Simulation summary

LDA gives Mo3ReS7Te in P3m1 a density of states within about 0.4 eV of the Fermi level of 0.192 states/eV per atom.

PBE gives AlGaSe3 in C2/m (remark: doubtful: the gap is so narrow that the bands may be crossed or inverted) a calculated band gap of 0.13 eV.